HgB2C8N8 (space group P-3m1) / DD-RSH-CAM / calculated widest gap near the Fermi level 9.420 eV / calculated gap between filled and empty levels 9.420 eV
Si3C4 (space group Imm2) / r2SCAN meta-GGA / density of states within about 0.4 eV of the Fermi level 0.104 states/eV per atom
TiCoPtGa, film with its surfaces parallel to the (100) planes, thickness ≈ 10 Å, In substituted for the outermost Ga / HISS / calculated band gap 0.00 eV
La2Ir4InGa3 (space group P-4m2), Tl substituting for In, 1 in 4 / DFT (PBEsol) / substitution energy 0.91 eV